With DD-r²SCANH with spin-orbit coupling, we obtain for NaYTiO4 (Pnma) a DD-r²SCANH direct–fundamental gap difference E_g,dir − E_g of 0.11 eV.
Calculations on H|Si1Ge1|Cl at −2.8% strain with 12×10¹² electrons per cm² with our DFT code (LDA, charged gate) yield an electric-field-induced change in E_g of -68 meV and a capacitive effective thickness of 1.63 nm.
With ΔSCF with r²SCAN, we obtain for hBN:C,O [C_B at (0,0), (1,1) + C_N at (-1,-1), (0,0), (1,1) + O_N at (-1,0), strain (+0.8%, +0.8%)] an E(triplet) − E(ground state) of 2.54 eV.
Calculations on AgAcSi (I41md) with r2SCAN yield a computed VBM–CBM gap of 0.0 eV.
Calculations on the FeLiP(001) surface (P4/nmm) with PET-MAD yield a transition-state energy for N2 dissociation (MLIP energies and geometries) of 3.88 eV, a ΔE_ads of undissociated N2 (relaxed and computed with an ML potential) of -0.17 eV and a N2 dissociation final-state energy E_FS (adjacent fragments, ML potential energies and geometries) of 2.57 eV.
With r2SCAN, we obtain for InPtLa (P-62m) a mean atomic volume of 24 Å³ per atom.
Calculations on the Mo6CuS8(010) surface (P1) with r2SCAN yield a surface energy of 0.5 J m⁻².
Calculations on NV⁻ (diamond host, strain (+0.6, +0.6, 0)%) with VASP (HSE06) yield a D of 3235 MHz and a zero-field splitting parameter E of 0.977 MHz.
With r2SCAN, we obtain for Cu3Zr2P4 (Pm) a mean atomic volume of 17 Å³ per atom.
With our DFT code (PBEsol), we obtain for HfO2: monoclinic HfO2 with 1 O and 4 H added, in charge state +2, structure d2d606 a ΔE vs. initial structure of -0.09 eV.
With r2SCAN, we obtain for BaPd2Si (Pnma) a mean atomic volume of 21 Å³ per atom.
Calculations on IrK3Cl6 (P21/c) with r2SCAN yield a volumetric mass density of 3.12 g/cc, an energy above the lowest-energy combination of other phases of 22 meV atom⁻¹ and an E_coh of 3.39 eV/atom.
With r2SCAN, we obtain for ZnCa5O6 (C2/m) a volumetric mass density of 3.83 g/cc, an energy above the lowest-energy combination of other phases of 58 meV atom⁻¹ and an E_coh of 5.31 eV/atom.
With VASP (PBEsol with hybrid band edges), we obtain for gallium-doped Si–12% Ge alloy grown at 600 °C with a dopant concentration of 10^20 cm⁻³ a log10 of the hole concentration in cm⁻³ of 20.00, an acceptor transition level relative to the VBM of 0.0389 eV and a supersaturation of the dopant of 0.432 eV.
With r2SCAN, we obtain for RbZn2Se2O7H (P-1) a mean atomic volume of 15 Å³ per atom.
With rev-vdW-DF2, we obtain for Zn3PbLi2Cl12 (P21/c) an E_f of -1.3 eV/atom.
With VASP (PBEsol), we obtain for ZnSe, doped with 10^16.5 cm⁻³ N, grown at 900 °C with anion share 1 a log10 of the hole concentration in cm⁻³ of 17.98, an acceptor transition level relative to the VBM of 0.0820 eV, a log₁₀ of the charge carried by compensating defects in e per cm³ of 15.42 and a supersaturation of the dopant of 0.660 eV.
With r2SCAN, we obtain for Rh2ScCa (Fm-3m) an E_f of -0.6 eV/atom.
With learned potential, on a structure that it relaxed and DFT didn't, we obtain for the (10-10) surface of Cu3Ga (P63/mmc) an E_ads(H) from an ML potential on its own relaxed geometry without DFT relaxation of -0.13 eV, a ML-potential ΔE_ads(CH3) on the ML-relaxed, not DFT-relaxed, structure of 0.90 eV and a MLIP adsorption energy of H relative to that of CH3 (MLIP-relaxed structure, no DFT relaxation) of -1.04 eV.
With r2SCAN, we obtain for Th2LiCCl2 (P-3m1) an E_f of -1.4 eV/atom.
With PBE, we obtain for the RhAc(210) surface (Pm-3m) a surface energy of 0.7 J m⁻².
Calculations on Ta3N5 (Cmcm) (compare: mixture) with RPBE against the same mixture yield a RPBE energy relative to the mixture of competing phases of -118 meV atom⁻¹.
With r²SCAN+rVV10, we obtain for the ThTe2(013) surface (Immm) a surface energy of 0.5 J m⁻².
With HSE06, we obtain for LuSbO4 (I-4m2) a computed minimum vertical gap between the valence and conduction bands of 4.56 eV.
Calculations on BaLi2I4 (P4/nbm) (compare: mixture) with BEEF-vdW yield a formation energy calculated with the BEEF-vdW functional of -1.510 eV/atom, a BEEF-vdW ensemble spread in E_form of 0.097 eV/atom, a spread in the energy relative to the mixture of competing phases of 45 meV atom⁻¹ and a fraction of the ensemble in which it is lower in energy than the mixture of competing phases of 56 %.
With RPBE, we obtain for Os(0001) at 25 °C and 100 Pa (remark: counted from water less hydrogen) a ΔE_O of -0.02 eV.
With r2SCAN, we obtain for TbScP2 (R-3m) (remark: 4f moments left out) a net spin moment of 0.0 Bohr magnetons per atom.
Calculations on 1T-Sc2CCl2 with r²SCAN+rVV10 (remark: no self-trapped carrier was found) yield an energy gain upon hole self-trapping of 0.00 eV.
With HSE06, we obtain for Cd2HgCl6 (R-3m) a computed minimum vertical gap between the valence and conduction bands of 3.83 eV.
Calculations on GaP with 1×10¹⁴ cm⁻³ Mg at +0.6% strain with VASP (PBEsol) (remark: the next with an even envelope) yield a splitting ΔE to the next level of 31.2 meV.
Calculations on PuPd2Si2 (I4/mmm) with r2SCAN yield an E_f of -0.8 eV/atom.
With r²SCAN+rVV10, we obtain for InYF6 (Pmn21) an E_f of -3.7 eV/atom.